crystal & space group & case & method & result \\
\hline
Ba₂H₃NO₆ & P6̄2m & - & PBEsol & ε(0) 9.9 \\
AlB₂P₃ & Cmc2₁ & (110)-oriented surface, 10.3 Å thick film & PBE & EA 4.11 eV \\